crystal & space group & case & method & remark & surface energy σ [J m⁻²] \\
\hline
CoNiB (010) & Fdd2 & 4.6 Å film & HSEsol & doubtful: it includes the strain energy of another functional's geometry & 1.90 \\